First-principles data

compound & symmetry & system & functional & remark & E$_{f}$ − E$_{f}$(Co_Si) [eV] \\
\hline
NiSi$_{2}$ & Fm$\bar{3}$m & Co on Ni's site near Ni on Si's site & DFT (PBEsol) & not checked against measurements; the real crystal may never be dilute in its defects; probably only metastable against splitting into two defects & -0.86 \\